compound, case, method, remark, "O 1s binding energy shift without final-state effects, relative to the O average in the defect-free film [eV]", "ΔEB(O 1s, initial state) with respect to the same site in the defect-free cell [eV]"
non-crystalline InGaZnO4 formed by cooling at 270 kelvin per picosecond, "O atom (of a hydroxyl; neighbours Ga at 2.00 Å (which has 4 O), Zn at 2.04 Å (4 O), Zn at 2.10 Å (4 O); H at 0.983 Å; 0.98 Å from the defect) at interstitial H (charge +1; as a hydroxyl; nearest metals Ga at 2.4 Å, Zn at 2.4 Å, Zn at 2.6 Å, Zn at 2.9 Å and Zn at 3.2 Å)", r2SCAN, "not checked against measurements; a learned potential made the glass; without the cell's charged background, about 0.2 eV higher per unit of positive charge; with the core hole its sign may differ", 1.28, 1.82